Compound	Space group	System	Functional	Remark	²⁹Si HFC Axx (principal value of smallest magnitude) [MHz]	Intermediate-magnitude principal value of the ²⁹Si hyperfine tensor [MHz]	Largest-magnitude principal component of A(²⁹Si) [MHz]
diamond cubic Si	No. 227	point defect Cr_Si, charge -1, spin 3/2, about C3v symmetry, nucleus: Si with 3 Si at 2.32 to 2.36 Å and 1 Cr at 2.43 Å, 2.43 Å from the atom with the most spin, mean of 3 alike	DFT-HSE06	the isotropic part lacks core polarization	62.7	62.8	79.4